Simulation summary

## Ir(C2H4)2(acac) adsorbed on Ir(111) precovered with 5.6 CO per nm², 1.61 nm² cell, acac: acetylacetonate
optB88-vdW//rev-vdW-DF2 results
remark: the same calculation in rev-vdW-DF2 missed its lab check on clean surfaces
adsorption energy (negative if bound): -1.69 eV

## H_O (one H on an O site) in amorphous In-Ga-Mg oxide with In:Ga:Mg = 1:1:1, one H–In bond (1.80 Å) and one H–Mg bond (2.37 Å), first O neighbour of H at 2.71 Å, defect in the -1 charge state
r2SCAN results
remark: a learned potential made the glass; this method's wavenumbers just missed their lab check
highest harmonic wavenumber of H: 1478 cm-1
Bader charge of H: -0.48 e

## A-type lanthanum oxide, Co$_{i}$ migration, path: the lowest for long-range travel within one plane, charge +1
PBEsol results
remark: not checked against measurements
migration barrier: 0.95 eV
migration volume (positive if pressure raises the barrier): 13.3 Å³

## substitutional Ta on W sites at the (112)[1-10] symmetric tilt grain boundary of C11b-WSi$_2$, area per solute atom of 0.82 nm²
r2SCAN results
remark: not checked against measurements
Rice-Wang change in the work of separation per solute atom (negative if embrittling) (solute at its most stable site on either fracture surface): 0.46 eV
change in the work of separation per area (solute at its most stable site on either fracture surface): 0.09 J/m²
free-surface segregation energy from a substitutional site in bulk WSi2 (negative if bound) (solute at its most stable site on either fracture surface): -0.20 eV

## tetragonal NbAl$_3$ (niobium trialuminide) (space group I4/mmm, No. 139), K diffusing by the vacancy mechanism, substitutional on the Al site, paired with V_Al
r2SCAN results
remark: this method missed its lab check; an upper bound
activation energy of diffusion at a fixed vacancy concentration: 1.44 eV

## rhombohedral Bi2Te3 (space group R-3m), Ge on Te's site, on the 6c site with 3 Bi + 2 Te neighbours at a mean 3.36 Å
HSE06 results
distance from the Ge atom to its nearest neighbour, Te (charge +4): 2.69 Å
displacement of the Ge atom from the lattice site (charge +4): 2.14 Å
distance from the Ge atom to its nearest neighbour, Bi (charge -2): 2.87 Å
displacement of the Ge atom from the lattice site (charge -2): 0.26 Å

## TaF$_5$* → TaF$_4$* + F* on Al$_3$Ta(110), Al-terminated, 3.6 CH$_3$CH(CH$_2$)CH$_3$ nm⁻² precoverage, 1.4 nm² surface supercell
harmonic transition-state theory on optB88-vdW//rev-vdW-DF2 results
remark: the same calculation in rev-vdW-DF2 missed its lab check on clean surfaces' barriers; the layer rearranges into a higher form than its reference, and a lower one may exist; an adsorbed state may be short-lived; may be too fast, as any rise to the separated fragments isn't counted
log10 of the forward rate constant in s⁻¹ (200 °C): 11.7
log10 of the forward rate constant in s⁻¹ (300 °C): 11.9
log10 of the forward rate constant in s⁻¹ (400 °C): 12.0

## aqueous cleavage of the Ge-Ge bond of GeH3-GeH3 (a cluster model of germanium) by OH⁻ with N(CH3)4⁺, direct mechanism with no adduct intermediate, 3 additional explicit waters, preformed etchant complex at 1 mol/L
PBE0-D3(BJ)/SMD//B3LYP-D4 results
remark: this method missed its lab check; a structure keeps a stray imaginary mode
Gibbs energy of the second transition state relative to the separated reactants (H transfer, 25 °C): 96.1 kJ/mol